Computed values

Crystal; Case; Method; Remark; E(+3/+2) − Ev, orthorhombic HfO2 [eV]
V_O + H near the interface of o-HfO2(100) on amorphous SiO2; 0.7 Å from interface 1, on the orthorhombic HfO2 side; HISS; "one site in one model; a metastable level in HSE06; the passivant doesn't stay bonded at the defect; the defect moves or rebonds away from this site; its depth differs with its charge; the same calculation in HSE06 missed its lab check"; 6.41